Relaxed structures from a DFT study of randomly placed Al atoms on Si sites in CoSi2 (Fm-3m); 2.9 per 100 lattice sites, or 4% of the Si sites

They can include metastable forms, forms that only their symmetry keeps from distorting, and reference structures, such as a clean host or a free molecule. Many lattices were held, and may come from another functional. Learned potentials proposed many of the starting structures, and made any amorphous part.

A periodic cell (6 Al, 69 Co and 132 Si atoms), relaxed in PBEsol with the lattice free:
207
Lattice="5.3109 -7.9953 8.0209 -10.6233 -7.9883 -2.6656 7.9541 -7.9706 -10.6616" pbc="T T T"
Si -1.366 -14.65 -11.972
Co -0.051 -16.009 -10.691
Co 2.648 -13.225 -10.733
Co 5.317 -10.626 -10.654
Co -2.674 -13.299 -10.646
Si -1.338 -17.302 -9.312
Si 1.313 -17.301 -9.322
Si -3.993 -14.634 -9.32
Si -1.338 -14.63 -9.319
Al 1.303 -14.63 -9.322
Al 3.986 -14.626 -9.322
Si -1.347 -11.964 -9.316
Si 1.313 -11.963 -9.325
Si 3.983 -11.964 -9.323
Si 3.978 -9.305 -9.322
Si 6.638 -9.306 -9.317
Co -0.013 -18.638 -7.983
Co -2.667 -15.962 -7.989
Co -5.319 -13.302 -7.992
Co -2.672 -10.626 -7.986
Co 2.65 -10.635 -7.987
Co 7.964 -10.642 -7.986
Co 5.31 -7.977 -7.989
Co 2.644 -16.035 -7.915
Co -0.046 -13.257 -7.945
Co 5.345 -13.262 -7.947
Si -1.342 -17.297 -6.659
Si -3.996 -14.631 -6.661
Si -1.342 -14.637 -6.652
Si -6.655 -11.97 -6.669
Si -3.995 -11.971 -6.661
Si 3.972 -11.967 -6.654
Si -4.001 -9.304 -6.656
Si -1.328 -9.317 -6.658
Si 1.322 -9.311 -6.658
Si 3.981 -9.307 -6.661
Si 6.635 -9.305 -6.659
Si 3.977 -6.643 -6.662
Si 1.319 -19.962 -6.647
Si 3.962 -19.961 -6.644
Si 1.294 -17.322 -6.629
Si 3.985 -17.311 -6.612
Si 1.312 -14.633 -6.649
Si 3.982 -14.637 -6.648
Si 6.627 -14.634 -6.638
Si -1.362 -11.952 -6.638
Si 1.329 -11.97 -6.649
Si 6.655 -11.96 -6.633
Si 9.282 -11.974 -6.648
Co 2.637 -18.632 -5.299
Co -0.021 -15.973 -5.319
Co 5.31 -15.967 -5.299
Co -2.678 -13.306 -5.325
Co 2.654 -13.302 -5.32
Co 7.964 -13.309 -5.31
Co -5.326 -10.643 -5.336
Co -0.004 -10.641 -5.322
Co 5.308 -10.635 -5.329
Co -2.651 -7.997 -5.32
Co 2.654 -7.976 -5.331
Si 1.309 -19.966 -3.964
Si 3.953 -19.96 -3.959
Si 6.593 -19.939 -3.99
Si -1.344 -17.307 -3.977
Si 1.309 -17.295 -3.979
Si 3.973 -17.301 -3.978
Si 6.623 -17.294 -3.959
Si 9.308 -17.278 -3.957
Si -1.368 -14.658 -4.005
Si -3.995 -14.639 -3.986
Si 1.324 -14.644 -3.997
Si 3.975 -14.632 -3.988
Si 6.646 -14.643 -3.975
Si 9.281 -14.638 -3.971
Si 11.961 -14.643 -3.992
Si -6.641 -11.981 -4
Si -4.006 -11.976 -4
Si -1.334 -11.983 -3.999
Si 1.324 -11.974 -3.988
Si 3.99 -11.977 -3.993
Si 6.629 -11.972 -3.992
Si 9.288 -11.977 -3.974
Si -9.296 -9.325 -3.996
Si -6.653 -9.317 -4.002
Si -3.993 -9.325 -3.999
Si -1.33 -9.321 -3.992
Si 1.333 -9.313 -3.999
Si 3.994 -9.288 -4.01
Si 6.617 -9.291 -4.002
Si -3.977 -6.668 -3.986
Si -1.328 -6.655 -3.998
Si 1.33 -6.645 -4
Si 3.978 -6.645 -3.996
Si 1.322 -3.988 -3.994
Co 2.651 -15.967 -2.66
Co -0.048 -13.354 -2.697
Co -5.322 -13.308 -2.661
Co 5.315 -13.312 -2.66
Co 10.651 -13.341 -2.676
Co -7.971 -10.657 -2.67
Co -2.666 -10.658 -2.677
Co 2.699 -10.605 -2.696
Co 7.92 -10.606 -2.689
Co -5.317 -8.002 -2.662
Co 0.008 -7.979 -2.678
Co 5.303 -7.967 -2.657
Co -2.643 -5.324 -2.666
Co 2.652 -5.317 -2.666
Co 0.02 -18.591 -2.6
Co 5.283 -18.625 -2.634
Co -2.677 -15.972 -2.648
Co 7.961 -15.972 -2.629
Si -1.329 -9.319 -1.381
Si -3.949 -3.97 -1.35
Si 1.314 -19.958 -1.297
Si -1.355 -17.299 -1.307
Si 1.338 -17.28 -1.299
Si 3.963 -17.299 -1.306
Si 6.633 -17.311 -1.306
Si -1.338 -14.65 -1.319
Si 4.006 -14.663 -1.34
Si -4 -14.637 -1.324
Si 1.317 -14.641 -1.32
Si 6.627 -14.643 -1.31
Si 9.29 -14.637 -1.301
Si 11.941 -14.64 -1.303
Si -6.65 -11.985 -1.331
Si -3.982 -11.989 -1.333
Si -1.337 -11.984 -1.327
Al 1.33 -11.981 -1.337
Si 3.987 -11.974 -1.324
Si 6.631 -11.976 -1.315
Al 9.28 -11.973 -1.309
Si -9.313 -9.342 -1.348
Si -6.641 -9.333 -1.334
Si -3.99 -9.329 -1.338
Si 1.33 -9.312 -1.33
Si 3.984 -9.306 -1.32
Si 6.621 -9.306 -1.322
Si -6.646 -6.663 -1.329
Si -3.985 -6.659 -1.339
Si -1.319 -6.651 -1.338
Si 1.329 -6.657 -1.333
Si 3.972 -6.644 -1.327
Si -1.32 -3.996 -1.327
Si 1.322 -3.995 -1.335
Co -0.014 -15.975 0.019
Co 5.305 -15.984 0.024
Co 2.729 -13.383 0.015
Co -2.667 -13.32 0.008
Co -5.314 -10.662 -0.006
Co -0.07 -10.579 0.008
Co 5.306 -10.635 0.018
Co -2.617 -8.024 -0.045
Co 2.654 -7.976 0.011
Co 0.007 -5.327 0.002
Co -0.004 -0.008 -0.003
Co 7.916 -13.342 0.062
Si -1.352 -14.654 1.348
Si 1.343 -14.665 1.343
Si -3.983 -14.648 1.349
Si -6.637 -11.985 1.339
Si -3.987 -11.981 1.338
Si -4 -9.311 1.316
Si 1.329 -9.316 1.348
Si 3.977 -9.306 1.346
Si -1.324 -6.658 1.339
Si 1.319 -6.656 1.346
Si 3.983 -6.653 1.344
Si -1.321 -3.995 1.337
Si 1.331 -4.001 1.337
Si -1.34 -17.309 1.355
Si 3.996 -14.667 1.38
Si 6.618 -14.663 1.373
Si -1.332 -11.991 1.351
Al 1.325 -11.982 1.363
Si 3.984 -11.978 1.354
Si 6.618 -11.973 1.36
Si 9.282 -11.978 1.359
Si -1.343 -9.299 1.371
Si 6.63 -9.315 1.354
Co -2.675 -15.986 2.686
Co -0.007 -13.408 2.694
Co -5.311 -13.314 2.669
Co 5.307 -13.314 2.698
Co -2.698 -10.618 2.653
Co 2.695 -10.605 2.722
Co 7.948 -10.647 2.691
Co 0.002 -7.982 2.688
Co 5.308 -7.979 2.682
Co 2.652 -5.325 2.675
Si -4 -14.654 4.015
Si -1.356 -14.671 4.045
Al -1.333 -11.988 4.021
Si 1.327 -11.987 4.02
Si 3.98 -11.98 4.023
Si -1.325 -9.324 4.016
Si 1.327 -9.308 4.021
Si 4.004 -9.302 4.036
Si 6.623 -9.319 4.018
Si 1.336 -6.66 4.016
Si 3.977 -6.651 4.011
Co -2.714 -13.353 5.393
Co 5.309 -10.655 5.361
Co 0.033 -10.612 5.393
Co 2.663 -7.983 5.353
Si 3.981 -9.323 6.684

A periodic cell (6 Al, 69 Co and 132 Si atoms), relaxed in PBEsol with the lattice free:
207
Lattice="8.0087 8.0004 -5.3262 -10.6629 7.9902 -2.6554 -0.0039 7.9917 13.2969" pbc="T T T"
Si -3.998 14.652 -6.643
Si -1.343 14.672 -6.634
Co 7.965 8.03 -5.289
Co -0.004 10.646 -5.309
Co -2.668 13.324 -5.313
Si 4.015 6.667 -3.996
Si -3.986 9.319 -3.985
Si -1.334 9.322 -3.982
Si 1.329 9.314 -3.989
Si 4.003 9.329 -3.996
Si 6.66 9.348 -3.981
Al -6.65 11.99 -3.986
Si -3.995 11.991 -3.981
Si -1.338 11.985 -3.992
Si 1.335 11.988 -3.998
Si 3.98 11.969 -4.006
Si -3.99 14.666 -3.989
Si -1.327 14.659 -3.996
Si 1.336 14.65 -3.996
Co 2.645 5.371 -2.7
Co -0.005 7.991 -2.655
Co 5.34 8.007 -2.664
Co 2.658 10.646 -2.668
Co -2.66 10.658 -2.654
Co 0 13.318 -2.674
Co -2.648 15.996 -2.664
Co -5.317 7.999 -2.641
Co -8.018 10.624 -2.609
Co -5.285 13.367 -2.617
Si -3.997 4.001 -1.323
Si -1.331 4.001 -1.32
Si 1.362 4.013 -1.315
Si -6.657 6.674 -1.314
Si -3.999 6.658 -1.313
Si -1.327 6.665 -1.317
Si 1.339 6.668 -1.33
Si 4.011 6.668 -1.33
Si -9.341 9.312 -1.309
Si -6.655 9.322 -1.315
Si -3.991 9.335 -1.323
Si -1.333 9.326 -1.329
Si 1.33 9.325 -1.33
Si 4 9.329 -1.338
Si 6.676 9.335 -1.333
Si -6.654 12.001 -1.325
Si -3.984 11.993 -1.324
Si -1.328 11.995 -1.332
Si 1.33 11.984 -1.346
Si 4.001 11.986 -1.337
Si -3.969 14.681 -1.313
Si -1.322 14.652 -1.34
Si 1.342 14.654 -1.343
Si -3.994 17.312 -1.335
Si -1.317 17.326 -1.339
Co -2.668 2.665 0.003
Co -5.337 5.322 0.006
Co 0.014 5.336 0.002
Co -7.999 7.996 0.014
Co -2.663 8.001 0.001
Co 2.674 8.003 -0.005
Co 5.335 10.65 -0.003
Co -5.321 10.666 0.003
Co -0.001 10.661 -0.005
Co -2.648 13.33 0.002
Co 2.627 13.279 0.029
Co -5.325 15.991 0.008
Co 0.006 15.985 -0.015
Co -2.663 18.642 -0.01
Si -1.305 3.982 1.314
Si 1.335 4.002 1.338
Si -3.998 6.664 1.328
Si -1.33 6.664 1.33
Si 1.345 6.667 1.328
Si 4.001 6.672 1.332
Si -9.329 9.327 1.337
Si -6.674 9.348 1.316
Si -3.994 9.329 1.329
Si -1.333 9.332 1.328
Si 1.354 9.346 1.311
Si 4.005 9.329 1.332
Si -9.324 11.989 1.33
Si -6.663 11.989 1.326
Si -3.988 11.999 1.326
Si -1.326 11.992 1.328
Si 1.32 11.976 1.346
Si 4.003 11.984 1.32
Si 6.666 11.988 1.322
Si -6.66 14.658 1.329
Si -3.994 14.651 1.326
Si -1.32 14.661 1.329
Si 1.331 14.656 1.323
Si 3.999 14.656 1.324
Si -3.993 17.323 1.331
Si -1.339 17.301 1.308
Si 1.344 17.318 1.312
Si -1.318 19.982 1.314
Co -2.667 5.256 2.591
Co -5.371 8.028 2.618
Co 0.042 8.037 2.622
Co 5.329 13.314 2.649
Co -0.02 18.613 2.615
Co -2.689 21.277 2.612
Co 0.003 2.663 2.667
Co 2.668 5.337 2.661
Co -7.995 10.66 2.66
Co -2.661 10.664 2.654
Co 2.676 10.662 2.661
Co -5.329 13.321 2.651
Co 0.002 13.327 2.661
Co -2.663 15.987 2.654
Co 2.66 15.985 2.654
Si -1.339 3.99 3.996
Al -4.015 6.653 3.989
Al -1.323 6.661 3.99
Si 1.33 6.663 3.992
Si -6.671 9.321 3.988
Si -4.001 9.328 3.982
Si -1.33 9.331 3.993
Si 1.343 9.333 3.994
Si 4.004 9.33 3.987
Si -9.316 11.964 4.011
Si -6.662 11.993 3.98
Si -4 11.986 3.981
Si -1.326 11.99 3.984
Si 1.342 11.998 3.981
Si 4.003 11.995 3.991
Si 6.655 11.975 3.963
Si -6.66 14.649 3.983
Si -3.994 14.652 3.974
Si -1.328 14.66 3.981
Si 1.335 14.661 3.989
Si 3.998 14.651 3.971
Si 6.675 14.661 3.968
Si -6.66 17.322 3.985
Si -3.991 17.32 3.978
Si -1.325 17.319 3.984
Si 1.341 17.321 3.989
Si -3.987 19.981 3.989
Si -1.321 19.982 3.986
Co 2.675 7.998 5.314
Co -5.342 10.662 5.308
Co 0.016 10.675 5.311
Co 5.337 10.662 5.316
Co -7.984 13.314 5.317
Co -2.661 13.325 5.298
Co 2.669 13.328 5.317
Co 5.303 15.948 5.337
Co -5.322 15.985 5.298
Co 0.001 15.987 5.319
Co -2.659 18.641 5.317
Co 0.035 5.285 5.359
Co -2.673 8.06 5.388
Co 2.709 18.617 5.356
Co 0.005 21.32 5.402
Si 1.357 6.651 6.637
Si 1.34 9.332 6.638
Si -4.011 12.009 6.623
Si -1.332 11.996 6.636
Si 1.334 12.004 6.646
Si 4.006 11.995 6.641
Si -9.321 14.644 6.65
Si 6.675 14.648 6.638
Si -6.658 14.66 6.638
Si -3.98 14.667 6.623
Si -1.333 14.654 6.639
Si 1.334 14.655 6.645
Si -6.65 17.329 6.62
Si -3.978 17.298 6.632
Si -1.33 17.313 6.648
Si -3.988 19.981 6.644
Si -1.34 6.651 6.651
Si -4.035 9.342 6.664
Si -1.306 9.353 6.658
Si -6.661 11.988 6.654
Si 3.994 14.643 6.661
Si 1.333 17.317 6.652
Si 4.019 17.301 6.661
Si -1.338 19.975 6.659
Si 1.345 19.961 6.663
Co 0.043 7.965 7.94
Co -2.702 10.7 7.94
Co -5.293 13.366 7.944
Co -7.959 16.024 7.941
Co -5.287 18.611 7.942
Co 2.669 10.669 7.961
Co -0.007 13.328 7.969
Co 5.34 13.318 7.975
Co -2.657 15.977 7.978
Co 2.666 15.983 7.98
Si -3.999 9.322 9.302
Al -1.335 9.325 9.307
Si 1.332 9.341 9.305
Al -6.665 11.992 9.31
Si -4.005 11.995 9.319
Si -1.34 11.999 9.31
Si 1.334 11.994 9.296
Si 4.004 11.991 9.307
Si -1.335 14.646 9.313
Al -9.332 14.652 9.307
Si -6.665 14.659 9.318
Si -3.997 14.66 9.32
Si 1.313 14.668 9.296
Si -6.655 17.319 9.32
Co 0.029 10.703 10.67
Co -2.668 13.329 10.654
Si -1.339 9.326 11.96
Si 1.331 9.323 11.968

A periodic cell (6 Al, 69 Co and 132 Si atoms), relaxed in PBEsol with the lattice free:
207
Lattice="10.666 -2.6744 7.9646 2.6591 13.3266 -0.0051 -5.3396 2.6646 13.2801" pbc="T T T"
Co 2.659 13.323 -0.004
Si 1.336 1.325 1.324
Si 1.338 3.997 1.333
Si 1.352 6.688 1.338
Si 1.335 9.332 1.318
Si 3.987 11.988 1.323
Co 2.667 -0.014 2.647
Co 0.005 2.654 2.648
Co 2.669 5.339 2.655
Co 5.319 7.993 2.659
Co 2.657 10.658 2.651
Si -1.328 1.333 3.978
Si 1.332 1.322 3.975
Si 4.008 1.31 3.965
Si 1.333 3.999 3.975
Si 3.994 4.007 3.981
Si 1.328 6.67 3.975
Si 3.989 6.669 3.988
Si 6.65 6.661 3.984
Si 1.324 9.335 3.982
Si 3.985 9.327 3.981
Si 6.658 9.32 3.983
Si 1.325 11.987 3.979
Si 3.991 11.991 3.973
Si 6.655 11.986 3.98
Co 5.332 -0.011 5.304
Co 2.699 2.629 5.266
Co 7.956 2.704 5.274
Co 5.318 5.339 5.314
Co -0.038 5.363 5.267
Co 2.653 7.999 5.308
Co 7.996 7.982 5.3
Co -0.005 10.661 5.313
Co 5.319 10.657 5.298
Co 2.654 13.321 5.295
Si 6.67 -1.341 6.625
Si -1.337 1.322 6.633
Si 1.314 1.346 6.622
Si 4.003 1.326 6.632
Si 6.668 1.323 6.632
Al 9.334 1.33 6.633
Si -1.337 4.002 6.636
Al 1.325 3.992 6.634
Si 3.99 3.994 6.637
Si 6.65 4.001 6.637
Si 9.338 3.992 6.63
Si 1.324 6.662 6.638
Si 3.984 6.667 6.639
Si 6.662 6.663 6.635
Si 9.336 6.654 6.624
Si 1.322 9.323 6.639
Si 3.99 9.332 6.629
Si 6.658 9.323 6.618
Si 9.345 9.302 6.615
Si 1.328 11.995 6.628
Si 3.988 11.993 6.625
Si 6.656 11.987 6.63
Si -1.324 6.649 6.657
Co 2.63 0.031 7.93
Co 8.001 5.331 7.949
Co 5.326 8.004 7.947
Co 10.678 7.982 7.946
Co 8.027 10.618 7.915
Co 7.968 -0.044 7.993
Co -0.051 2.631 8.001
Co 5.331 2.654 7.962
Co 10.708 2.698 7.999
Co 2.686 5.36 8.001
Co -0.01 7.998 7.971
Co 2.656 10.662 7.951
Co -0.002 13.314 7.963
Si 9.333 -1.346 9.29
Si -1.351 1.313 9.312
Si 1.317 1.32 9.298
Si 3.996 1.323 9.3
Si 6.667 1.328 9.29
Si 9.343 1.321 9.283
Si -1.346 3.993 9.308
Si 1.318 3.994 9.297
Si 3.97 3.962 9.281
Si 6.69 3.978 9.267
Si 9.335 4.005 9.283
Si -1.338 6.664 9.297
Si 1.313 6.655 9.299
Si 4.004 6.687 9.3
Si 6.664 6.672 9.279
Si 9.337 6.661 9.277
Si -1.339 9.33 9.296
Si 1.31 9.349 9.279
Si 3.985 9.324 9.28
Si 6.658 9.329 9.285
Si 9.353 9.332 9.265
Si 11.997 9.316 9.285
Si -1.339 11.999 9.296
Si 1.327 11.983 9.288
Si 3.99 11.99 9.288
Al 6.657 11.986 9.288
Si 9.312 11.972 9.302
Co 5.33 5.263 10.543
Co -2.669 2.652 10.64
Co 2.643 2.651 10.625
Co 8.015 2.661 10.604
Co -0.02 5.328 10.631
Co 10.667 5.337 10.611
Co -2.668 8.001 10.62
Co 2.611 8.035 10.589
Co 8.037 8.029 10.576
Co 5.283 10.618 10.649
Co 10.669 10.646 10.619
Co -0.014 10.669 10.62
Co 2.643 13.311 10.623
Co 5.367 0.029 10.664
Si 9.335 1.318 11.931
Si 1.314 3.986 11.948
Si 3.989 3.993 11.949
Si 6.683 4.005 11.933
Si 9.325 4.013 11.924
Al 6.669 6.666 11.949
Si 9.326 6.663 11.944
Si -1.34 9.334 11.948
Si 6.663 9.321 11.95
Si 9.334 9.322 11.949
Si -1.342 11.996 11.949
Si 3.961 11.964 11.942
Si 6.662 11.978 11.946
Si 9.335 11.983 11.944
Si 1.318 1.32 11.952
Si 3.988 1.333 11.957
Si 6.692 1.348 11.956
Si -4.002 3.992 11.958
Si -1.342 3.991 11.958
Si -1.348 6.662 11.954
Si 1.321 6.661 11.954
Al 3.979 6.655 11.954
Si 1.307 9.33 11.954
Si 3.967 9.315 11.973
Si 1.311 11.991 11.954
Si 1.318 14.643 11.952
Si -1.346 14.655 11.954
Co 5.28 13.278 13.24
Co 8.01 -0.01 13.268
Co -0.017 2.651 13.279
Co 5.369 2.696 13.252
Co -2.673 5.327 13.284
Co 2.611 5.284 13.319
Co 8.036 5.294 13.316
Co -0.021 7.997 13.279
Co -2.667 10.668 13.273
Co 2.624 10.661 13.292
Co 8.009 10.655 13.276
Co -0.017 13.324 13.282
Co 5.321 8.057 13.36
Si 1.324 1.319 14.609
Al 3.998 1.321 14.608
Si 6.672 1.322 14.604
Si -1.347 3.989 14.604
Si 1.299 3.974 14.623
Si 3.994 3.987 14.617
Si 6.668 3.996 14.618
Si -1.349 6.668 14.605
Si 1.311 6.663 14.607
Si 3.982 6.651 14.616
Si 6.664 6.658 14.614
Si 9.33 6.665 14.611
Si -1.346 9.332 14.605
Si 1.305 9.323 14.613
Si 3.956 9.344 14.625
Si 6.685 9.347 14.624
Si 9.33 9.318 14.602
Si -1.345 11.995 14.61
Si 1.306 11.993 14.615
Si 3.979 11.985 14.61
Si 6.656 11.985 14.596
Si 9.345 11.982 14.595
Si 1.324 14.646 14.606
Co 8 2.655 15.941
Co -0.028 5.332 15.928
Co 5.329 5.326 15.943
Co 2.638 7.995 15.938
Co 8.001 7.997 15.942
Co 5.319 10.658 15.935
Co 2.646 13.315 15.939
Co 5.375 -0.055 15.96
Co 2.618 2.683 15.974
Si 1.325 1.313 17.268
Si 4 1.317 17.256
Si 6.683 1.303 17.254
Si 1.302 4.009 17.268
Si 3.994 3.992 17.267
Si 6.666 3.993 17.261
Si 1.295 6.674 17.25
Si 3.987 6.664 17.254
Si 6.666 6.659 17.257
Si 3.989 9.319 17.256
Si 6.659 9.326 17.259
Si 3.985 11.985 17.258
Si 6.662 11.981 17.257
Si 9.343 11.964 17.271
Co 5.369 2.621 18.556
Co 5.33 7.99 18.577
Co 7.993 10.652 18.589
Co 5.325 13.308 18.578
Si 3.998 1.324 19.91
Si 6.663 3.991 19.916
Si 6.664 6.662 19.909
Si 6.666 9.315 19.906
Si 6.661 11.988 19.907
